We ran PBEsol on HSE06 geometries on a N interstitial in bixbyite indium sesquioxide (charge +1, spin 1, about C1 symmetry, nucleus: O with 4 In at 2.16 to 2.26 Å, 2.78 Å from the atom with the most spin) and found that its ¹⁷O isotropic hyperfine coupling constant is -6.85 MHz, its b(¹⁷O) in A∥ = a + 2b is -2.57 MHz, its oxygen-17 quadrupole coupling constant (QCC) is 1.99 MHz and its integrated spin magnetization in the atom's Voronoi volume is 0.052 electrons. When the O-O pair (O_i–O_i) in m-hafnium dioxide (charge +1, spin 1/2, about C1 symmetry, nucleus: O with 1 O at 1.37 Å and 3 Hf at 2.18 to 2.35 Å, 1.37 Å from the atom with the most spin) is calculated with HSE06 hybrid DFT, the ¹⁷O isotropic hyperfine coupling constant is -17.2 MHz, the b(¹⁷O) in A∥ = a + 2b is -27.5 MHz, the oxygen-17 quadrupole coupling constant (QCC) is -15.7 MHz, the η is 0.22, the integrated spin magnetization in the atom's Voronoi volume is 0.131 electrons and the integrated s spin density inside the atomic PAW sphere is 0.003 electrons. When Pt on Si's site in α-quartz SiO2 (space group P3221) (charge 0, spin 1, about C2 symmetry, nucleus: O with 2 Si at 1.60 to 1.61 Å, 3.99 Å from the atom with the most spin, mean of 2 alike) is calculated with PBEsol on HSE06 geometries, the ¹⁷O isotropic hyperfine coupling constant is -1.17 MHz, the b(¹⁷O) in A∥ = a + 2b is -1.41 MHz, the oxygen-17 quadrupole coupling constant (QCC) is -4.88 MHz and the integrated spin magnetization in the atom's Voronoi volume is 0.016 electrons. We ran DD-PBE0 on HSE06 geometries on Sn at the Zr position in monoclinic zirconium oxide (space group P2_1/c) (charge +1, spin 1/2, about C1 symmetry, nucleus: O with 1 Sn at 2.03 Å and 2 Zr at 2.06 to 2.17 Å, 2.75 Å from the atom with the most spin) and found that its ¹⁷O isotropic hyperfine coupling constant is -2.34 MHz, its b(¹⁷O) in A∥ = a + 2b is -4.18 MHz, its oxygen-17 quadrupole coupling constant (QCC) is -3.14 MHz and its integrated spin magnetization in the atom's Voronoi volume is 0.021 electrons. We ran HSE06 hybrid DFT on the F-vacancy pair (F_O–V_Ge) in rutile germanium oxide (space group P4_2/mnm) (charge -2, spin 1/2, about Cs symmetry, nucleus: O with 2 Ge at 1.77 to 1.78 Å, 2.79 Å from the atom with the most spin, mean of 2 alike) and found that its ¹⁷O isotropic hyperfine coupling constant is -6.78 MHz, its b(¹⁷O) in A∥ = a + 2b is -3.19 MHz, its integrated spin magnetization in the atom's Voronoi volume is 0.017 electrons, its integrated s spin density inside the atomic PAW sphere is 0.001 electrons and its p-orbital spin population in the atom's PAW sphere is 0.015 electrons. We ran DD-PBE0 on HSE06 geometries on the vacancy-vacancy pair (V_N–V_Si) in Si2N2O (disilicon dinitride oxide) (space group Cmc2_1) (charge 0, spin 1/2, about C1 symmetry, nucleus: O with 2 Si at 1.62 to 1.63 Å, 2.67 Å from the atom with the most spin) and found that its ¹⁷O isotropic hyperfine coupling constant is -6.52 MHz, its b(¹⁷O) in A∥ = a + 2b is -6.01 MHz, its oxygen-17 quadrupole coupling constant (QCC) is -5.23 MHz and its integrated spin magnetization in the atom's Voronoi volume is 0.031 electrons. When Fe at the Al position in α-aluminium oxide (charge -2, spin 3/2, about C3 symmetry, nucleus: O with 3 Al at 1.77 to 1.87 Å and 1 Fe at 2.02 Å, 2.02 Å from the atom with the most spin, mean of 3 alike) is calculated with r²SCAN on HSE06 geometries (remark: in a test radical the isotropic part was over 25% off the all-electron value), the ¹⁷O isotropic hyperfine coupling constant is -7.58 MHz and the b(¹⁷O) in A∥ = a + 2b is -1.61 MHz. We ran HSE06 hybrid DFT on N at the O position in anatase titania (space group I4_1/amd) (charge +2, spin 1/2, about Cs symmetry, nucleus: O with 3 Ti at 1.90 to 1.98 Å, 2.69 Å from the atom with the most spin, mean of 2 alike) (remark: this charge is never the stable one) and found that its ¹⁷O isotropic hyperfine coupling constant is -4.71 MHz, its b(¹⁷O) in A∥ = a + 2b is -2.83 MHz, its oxygen-17 quadrupole coupling constant (QCC) is -1.03 MHz, its η is 0.84, its integrated spin magnetization in the atom's Voronoi volume is 0.016 electrons and its integrated s spin density inside the atomic PAW sphere is 0.001 electrons. When S on O's site in InGaZnO4 (space group P2/m) (Ga and Zn ordered in rows, charge +3, spin 1/2, on the O site with 3 In and 1 Zn at a mean 2.12 Å, about C1 symmetry, nucleus: O with 1 S at 1.63 Å, 1 Ga at 1.98 Å and 1 Zn at 2.19 Å, 1.63 Å from the atom with the most spin) is calculated with r²SCAN on HSE06 geometries (remark: this charge is never the stable one; in a test radical the isotropic part was over 25% off the all-electron value), the ¹⁷O isotropic hyperfine coupling constant is -13.4 MHz and the b(¹⁷O) in A∥ = a + 2b is -13.9 MHz. When a vacancy of Mg in MgO (space group Fm-3m) (charge +1, spin 3/2, about C2v symmetry, nucleus: O with 5 Mg at 2.12 to 2.23 Å, with the most spin, mean of 2 alike) is calculated with r²SCAN on HSE06 geometries (remark: HSE06, which gave the structure, may spread the hole too far; in a test radical the isotropic part was over 25% off the all-electron value), the ¹⁷O isotropic hyperfine coupling constant is -25.8 MHz and the b(¹⁷O) in A∥ = a + 2b is -30.3 MHz. We ran HSE06 hybrid DFT on Ga at the Hf position in HfZrO4 (hafnium zirconate) (space group Pc) (polar orthorhombic phase, Hf and Zr in alternate (001) planes, charge -2, spin 1/2, about C1 symmetry, nucleus: O with 2 Zr at 2.06 to 2.16 Å and 1 Hf at 2.09 Å, 2.67 Å from the atom with the most spin) (remark: this charge is never the stable one) and found that its ¹⁷O isotropic hyperfine coupling constant is -36.3 MHz, its b(¹⁷O) in A∥ = a + 2b is -3.53 MHz, its integrated spin magnetization in the atom's Voronoi volume is 0.045 electrons, its integrated s spin density inside the atomic PAW sphere is 0.004 electrons and its p-orbital spin population in the atom's PAW sphere is 0.015 electrons. When F on O's site next to N on O's site in beta-Ga2O3 (space group C2/m) (charge +1, spin 1/2, on the O site with 3 Ga at a mean 1.91 Å and the O site with 3 Ga at a mean 1.87 Å, about C1 symmetry, nucleus: O with 3 Ga at 1.80 to 1.97 Å, 2.88 Å from the atom with the most spin) is calculated with HSE06 hybrid DFT, the ¹⁷O isotropic hyperfine coupling constant is -7.41 MHz, the b(¹⁷O) in A∥ = a + 2b is -4.96 MHz, the oxygen-17 quadrupole coupling constant (QCC) is 6.18 MHz, the η is 0.13, the integrated spin magnetization in the atom's Voronoi volume is 0.028 electrons and the integrated s spin density inside the atomic PAW sphere is 0.001 electrons. We ran PBEsol on HSE06 geometries on N at the O position in cubic yttrium(III) oxide (charge +3, spin 1, about C1 symmetry, nucleus: O with 4 Y at 2.24 to 2.35 Å, 2.94 Å from the atom with the most spin) (remark: this charge is never the stable one) and found that its ¹⁷O isotropic hyperfine coupling constant is -0.96 MHz, its b(¹⁷O) in A∥ = a + 2b is -1.72 MHz, its oxygen-17 quadrupole coupling constant (QCC) is -0.89 MHz and its integrated spin magnetization in the atom's Voronoi volume is 0.019 electrons.